First-principles data

PBEsol predicts that the (100) surface of CrIr (space group Pmma) (12.5 Å film) has a mean nearest-neighbor separation of 2.454 Å, an extent of the slab's atomic coordinates along the surface normal of 10.36 Å and a minimum nearest-neighbour distance of 2.389 Å. PBEsol predicts that the antifluorite dilithium sulfide (110) surface (8.0-Å-thick slab) has a mean nearest-neighbor separation of 2.389 Å, an extent of the slab's atomic coordinates along the surface normal of 5.894 Å and a minimum nearest-neighbour distance of 2.371 Å. PBEsol gives the (001) surface of Ag2Se (space group Pnma) (13.8 Å film) a mean nearest-neighbor separation of 2.612 Å, an extent of the slab's atomic coordinates along the surface normal of 11.63 Å and a minimum nearest-neighbour distance of 2.519 Å. r2SCAN gives the (001) surface of C54 TiGe2 (space group Fddd) (10.9 Å film) a mean nearest-neighbor separation of 2.619 Å, an extent of the slab's atomic coordinates along the surface normal of 9.018 Å and a minimum nearest-neighbour distance of 2.568 Å.